Computed values

* Gd4SiS3 (I4/mmm, no. 139): r2SCAN D_calc 6.83 g/cm3, ΔE vs. competing phases -17 meV/atom, atomization energy per atom 5.66 eV/atom, electronic density of states at the Fermi level N(E_F) 0.37 per eV per atom
* scandium monofluoride (R-3m, no. 166): r2SCAN D_calc 3.76 g/cm3, atomization energy per atom 4.43 eV/atom, electronic density of states at the Fermi level N(E_F) 0.49 per eV per atom
* Au2C3S3 (C2/m): r2SCAN D_calc 6.14 g/cm3, ΔE vs. competing phases 188 meV/atom, atomization energy per atom 4.69 eV/atom, electronic density of states at the Fermi level N(E_F) 0.01 per eV per atom
* ScZr2Te4 (C2/m): r2SCAN D_calc 6.26 g/cm3, ΔE vs. competing phases 14 meV/atom, atomization energy per atom 4.69 eV/atom, electronic density of states at the Fermi level N(E_F) 0.47 per eV per atom
* InGa2AlO6 (C2/c, no. 15): r2SCAN D_calc 5.69 g/cm3, ΔE vs. competing phases 38 meV/atom, atomization energy per atom 5.17 eV/atom
* Cr2Mn3Ga (P4/mmm, no. 123): r2SCAN D_calc 6.52 g/cm3, ΔE vs. competing phases 57 meV/atom, atomization energy per atom 3.31 eV/atom, electronic density of states at the Fermi level N(E_F) 0.63 per eV per atom
* Cs2Te3 (Cmc21, no. 36): r2SCAN+rVV10 D_calc 4.83 g/cm3, ΔE vs. competing phases -15 meV/atom, atomization energy per atom 2.74 eV/atom
* Y3CuSn2 (Pnma): r2SCAN+rVV10 D_calc 6.12 g/cm3, ΔE vs. competing phases 30 meV/atom, atomization energy per atom 4.77 eV/atom, electronic density of states at the Fermi level N(E_F) 0.59 per eV per atom
* InSbS4 (P2/m): optB86b-vdW D_calc 4.41 g/cm3, ΔE vs. competing phases 92 meV/atom
* Ti6AlSb (Pm-3, no. 200): r2SCAN D_calc 5.14 g/cm3, ΔE vs. competing phases 27 meV/atom, atomization energy per atom 4.62 eV/atom, electronic density of states at the Fermi level N(E_F) 0.66 per eV per atom
* Be35TcO36 (Cm, no. 8): r2SCAN D_calc 3.24 g/cm3, ΔE vs. competing phases 91 meV/atom, atomization energy per atom 6.19 eV/atom
* Sr2(O2)F2 (C2/m, no. 12): r2SCAN+rVV10 D_calc 4.44 g/cm3, ΔE vs. competing phases 24 meV/atom, atomization energy per atom 5.09 eV/atom